[HISS] V_O defect in the interface region of a-Y2O3 on a-SiO2, at a depth of 5.6 Å in amorphous SiO2 from interface 1, 2-fold coordinated by Si (remark: one site in one model; shallow levels aren't counted; includes a wider rearrangement of the stack): stable charge with the Fermi level at the VBM of amorphous Y2O3 = 2 e, stable charge with the Fermi level at the CBM of amorphous Y2O3 = 0.00 e